Calculated properties

r2SCAN+rVV10 predicts that a surface O atom (bonded to 3 Hf; 3.2 Å below the adsorbate-free surface's top heavy atom; one of 2 alike) beside intact adsorbed Hf(NEtMe)4 on fluorinated (-111) surface of monoclinic HfO2 with 18.3 F atoms per nm² (at a coverage of 0.76/nm²) (remark: the surface is metastable, as it has a lower form; a bond of the surface opens) has a shortest O–Hf bond of 2.01 Å and a maximum O–Hf bond length of 2.10 Å.